Crystal & Symmetry & Functional & Result & observed \\
\hline
NiFe2O4 & R3m & r²SCAN+U & density ρ 5.25 g/cm³ & NiFe2O4 (spinel, Fd-3m): density = 5.38 g/cm³ (X-ray density) \\
rock salt calcium selenide & - & HSEsol & atomic volume 25.4 Å³/atom & - \\
intermetallic Fe$_{11}$Co$_3$Rh$_2$ & Pm$\bar{3}$m, cubic & r²SCAN & site magnetic moment (max.) 3.03 μB; saturation magnetisation μ_0M_s 2.30 T; absolute spin polarisation at the Fermi level 44 %; energy of the lowest non-ferromagnetic order relative to the ferromagnetic state 263 meV per magnetic atom & - \\
intermetallic Ac$_3$Pd$_4$Bi & Pmmm, orthorhombic & r²SCAN & D(E$_F$) 0.49 per eV per atom & - \\
RbClO$_4$Ne & F$\bar{4}$3m, cubic & DD-r²SCANH with spin-orbit coupling & smallest vertical gap relative to the band gap E$_g$, both from DD-r2SCANH 0.00 eV & - \\
sodium magnesium fluoride (NaMgF$_3$) & P2$_1$3, cubic & r²SCAN & density ρ 2.93 g/cm³; energy relative to competing phases 62 meV per atom; atomization energy per atom 4.54 eV/atom & NaMgF3 (neighborite, Pnma): density = 3.03 g/cm³ \\
Rb$_2$Bi$_2$SnS$_6$ (rubidium bismuth tin sulfide) & P$\bar{3}$, trigonal & r²SCAN & density ρ 4.61 g/cm³; atomization energy per atom 3.24 eV/atom & - \\
S$_4$F$_5$N$_3$ & P1, triclinic & r²SCAN+D4 & atomic volume 16.3 Å³/atom & - \\
lithium tetrafluoroborate (LiBF$_4$) & I4$_1$/amd, tetragonal & HSE06 & net magnetic moment μ 0.00 Bohr magnetons per atom & - \\
Li5Ga2 & R-3m & derived from the RPA on formation and cohesion (on PBEsol's orbitals) & RPA-calculated energy of formation per atom of lithium -0.36 eV & - \\
intermetallic Ta$_2$Fe$_3$Al & P6$_3$/mmc, hexagonal & r²SCAN & atomic volume 13.7 Å³/atom & - \\
barium magnesium carbonate (BaMg(CO$_3$)$_2$) & P6$_3$/m, hexagonal & r²SCAN & net magnetic moment μ 0.00 Bohr magnetons per atom & - \\